Task: estimate the PBEsol+SOC result for ordered Fe2As0.5P0.5 (Imma, orthorhombic) (remark: not the ground state).
Answer: D(E) averaged from about 0.4 eV below to about 0.4 eV above EF 1.026 states/eV per atom, maximum spin magnetic moment on a single atom 1.828 Bohr magnetons and largest absolute orbital contribution to an atom's magnetic moment 0.060 Bohr magnetons

Q: What does rVV10+SOC give for TaSn3S5Se3 (Pm, monoclinic)?
A: The D(E) averaged from about 0.4 eV below to about 0.4 eV above EF is 0.206 states/eV per atom.

Task: estimate the DFT-HSE06 result for ordered Mo0.25W0.75C (Cm, monoclinic).
Answer: D(E) averaged from about 0.4 eV below to about 0.4 eV above EF 0.359 states/eV per atom, isotropic shear modulus μ (Hill approximation) 100.2 GPa, Young's modulus (Voigt–Reuss–Hill average) 259.1 GPa, highest Γ-point phonon frequency of the simulation cell 703.6 1/cm, excess enthalpy over a mechanical mixture of Cmcm WC and Cmcm MoC -3.110 meV per atom and VRH Poisson's ratio 0.293

Task: estimate the rVV10 result for CdNSe2S (P-1).
Answer: D(E) averaged from about 0.4 eV below to about 0.4 eV above EF 0.210 states/eV per atom, isotropic shear modulus μ (Hill approximation) 14.33 GPa, Young's modulus (Voigt–Reuss–Hill average) 38.50 GPa, highest Γ-point phonon frequency of the simulation cell 719.3 1/cm, excess enthalpy over a mechanical mixture of R-3 CdNSe3 and R-3 CdNS3 -6.832 meV per atom and VRH Poisson's ratio 0.343

Q: What does DFT-r2SCAN give for BaMgGa3 (F222, orthorhombic)?
A: The D(E) averaged from about 0.4 eV below to about 0.4 eV above EF is 0.323 states/eV per atom.

Task: estimate the DFT-r2SCAN result for HfPdGa (P-6m2, hexagonal).
Answer: D(E) averaged from about 0.4 eV below to about 0.4 eV above EF 0.644 states/eV per atom and highest Γ-point phonon frequency of the simulation cell 236.6 1/cm

Task: estimate the r2SCAN+SOC result for Sn7Ge3PbSi (P3m1, trigonal) (3 GPa).
Answer: D(E) averaged from about 0.4 eV below to about 0.4 eV above EF 0.061 states/eV per atom

Q: What does r2SCAN+SOC give for ordered ZrHf0.75Ti0.25Ge (I-42m, tetragonal) (at the lattice parameters of Zr4TiNb3Ge4)?
A: The D(E) averaged from about 0.4 eV below to about 0.4 eV above EF is 0.649 states/eV per atom.

Q: What does HISS give for TaVC2 (P4/mmm)?
A: The D(E) averaged from about 0.4 eV below to about 0.4 eV above EF is 0.362 states/eV per atom, the highest Γ-point phonon frequency of the simulation cell is 745.0 1/cm and the excess enthalpy over a mechanical mixture of Fm-3m TaC and Fm-3m VC is 86.44 meV per atom.

Q: What does DFT-r2SCAN give for TiMoGeC3 (P3m1) (+1.6% biaxial strain in the (0001) plane, other dimensions held)?
A: The D(E) averaged from about 0.4 eV below to about 0.4 eV above EF is 0.179 states/eV per atom, the energy relative to the unstrained structure is 9.455 meV per atom and the avg. in-plane stress (+ = tension) is 7.152 GPa.

Task: estimate the AM05 result for Hf2TaN3 (C2/m, monoclinic).
Answer: D(E) averaged from about 0.4 eV below to about 0.4 eV above EF 0.320 states/eV per atom

Q: What does DFT-r2SCAN give for Ti4Zr4BiSb3 (Amm2, orthorhombic)?
A: The D(E) averaged from about 0.4 eV below to about 0.4 eV above EF is 0.897 states/eV per atom and the highest Γ-point phonon frequency of the simulation cell is 263.4 1/cm.

Q: What does optB88-vdW give for ordered Si1.5Ge0.5C (Cm, monoclinic)?
A: The D(E) averaged from about 0.4 eV below to about 0.4 eV above EF is 0.150 states/eV per atom.

Task: estimate the DFT (LDA) result for HfTa3In8 (I4/mmm, tetragonal).
Answer: D(E) averaged from about 0.4 eV below to about 0.4 eV above EF 0.459 states/eV per atom

Q: What does DFT-PBEsol give for TaNbMn (Ima2, orthorhombic)?
A: The D(E) averaged from about 0.4 eV below to about 0.4 eV above EF is 1.227 states/eV per atom, the isotropic shear modulus μ (Hill approximation) is 33.58 GPa, the Young's modulus (Voigt–Reuss–Hill average) is 95.74 GPa, the highest Γ-point phonon frequency of the simulation cell is 280.9 1/cm, the excess enthalpy over a mechanical mixture of I4/mcm Nb2Mn and I4/mcm Ta2Mn is -0.832 meV per atom and the VRH Poisson's ratio is 0.425.

Q: What does HSEsol give for Hf2Zr4Ni3Ru3 (I4/mmm, tetragonal)?
A: The D(E) averaged from about 0.4 eV below to about 0.4 eV above EF is 0.579 states/eV per atom.

Task: estimate the DFT-PBEsol result for YbLuCo4 (I-4m2, tetragonal) (remark: doubtful).
Answer: D(E) averaged from about 0.4 eV below to about 0.4 eV above EF 1.936 states/eV per atom, spin polarization near EF -54.49 % and excess enthalpy over a mechanical mixture of Fd-3m YbCo2 and Fd-3m LuCo2 3.187 meV per atom

Task: estimate the DFT-HSE06 result for ordered Y3GeTe1.5Se0.5 (C2, monoclinic).
Answer: D(E) averaged from about 0.4 eV below to about 0.4 eV above EF 0.281 states/eV per atom and excess enthalpy over a mechanical mixture of Immm Y3GeTe2 and Immm Y3GeSe2 10.97 meV per atom

Q: What does DFT (LDA) give for ordered Sn0.125Ge0.875 (I-42m, tetragonal)?
A: The D(E) averaged from about 0.4 eV below to about 0.4 eV above EF is 0.435 states/eV per atom and the highest Γ-point phonon frequency of the simulation cell is 202.8 1/cm.

Q: What does MN12-SX give for Hf3TaS6TeSe (Cm, monoclinic)?
A: The D(E) averaged from about 0.4 eV below to about 0.4 eV above EF is 0.309 states/eV per atom.

Task: estimate the DFT-HSE06 result for ScZrSiGeAs2 (Pmm2, orthorhombic).
Answer: D(E) averaged from about 0.4 eV below to about 0.4 eV above EF 0.403 states/eV per atom and excess enthalpy over a mechanical mixture of P4mm ScZrGe2As2 and P4mm ScZrSi2As2 3.969 meV per atom

Q: What does DFT-r2SCAN give for MgY3O (Pm-3m, cubic)?
A: The D(E) averaged from about 0.4 eV below to about 0.4 eV above EF is 0.592 states/eV per atom, the isotropic shear modulus μ (Hill approximation) is 52.28 GPa, the Young's modulus (Voigt–Reuss–Hill average) is 126.7 GPa, the highest Γ-point phonon frequency of the simulation cell is 354.0 1/cm, the VRH Poisson's ratio is 0.212 and the longitudinal wave speed cL in a polycrystal is 5.633 km/s.

Q: What does DFT-HSE06 give for HfNb3Ru2Zn2 (I4mm, tetragonal)?
A: The D(E) averaged from about 0.4 eV below to about 0.4 eV above EF is 0.567 states/eV per atom and the highest Γ-point phonon frequency of the simulation cell is 236.4 1/cm.

Task: estimate the optB86b-vdW result for Sr2NiAgSi6 (Amm2, orthorhombic).
Answer: D(E) averaged from about 0.4 eV below to about 0.4 eV above EF 0.317 states/eV per atom

Task: estimate the DFT-PBEsol result for Zr6CN5 (P-3m1, trigonal) (at the lattice parameters of Ti6CN5).
Answer: D(E) averaged from about 0.4 eV below to about 0.4 eV above EF 0.242 states/eV per atom

Task: estimate the HISS result for Mo6B2Ge (P312).
Answer: D(E) averaged from about 0.4 eV below to about 0.4 eV above EF 0.342 states/eV per atom, highest Γ-point phonon frequency of the simulation cell 662.9 1/cm and excess enthalpy over a mechanical mixture of P-31m Mo2Ge and P-31m Mo2B 180.1 meV per atom

Q: What does DFT-r2SCAN give for B5N3P2 (Cm, monoclinic)?
A: The D(E) averaged from about 0.4 eV below to about 0.4 eV above EF is 0.128 states/eV per atom.

Task: estimate the r2SCAN-L result for Ta5VC6 (P-3m1, trigonal).
Answer: D(E) averaged from about 0.4 eV below to about 0.4 eV above EF 0.366 states/eV per atom

Task: estimate the rev-vdW-DF2 result for Rh3CuAl2 (P4/mmm, tetragonal).
Answer: D(E) averaged from about 0.4 eV below to about 0.4 eV above EF 0.606 states/eV per atom

Task: estimate the TPSS result for PtRuNi2Si2 (P4mm, tetragonal).
Answer: D(E) averaged from about 0.4 eV below to about 0.4 eV above EF 0.739 states/eV per atom

Task: estimate the DFT-r2SCAN result for ordered In2.5Ga0.5S4 (I-4, tetragonal) (2 GPa).
Answer: D(E) averaged from about 0.4 eV below to about 0.4 eV above EF 0.232 states/eV per atom

Q: What does WC give for ordered LaYP0.5Sb0.5Bi (P2/m, monoclinic)?
A: The D(E) averaged from about 0.4 eV below to about 0.4 eV above EF is 0.220 states/eV per atom.